{"compound": "Yb2La2Te5", "space_group": "Pnma", "method": "r2SCAN+rVV10", "density ρ [g/cm³]": 6.93, "energy above the convex hull of competing phases [meV atom⁻¹]": 75, "cohesive energy per atom [eV atom⁻¹]": 4.62, "density of states at the Fermi energy [per eV per atom]": 0.53}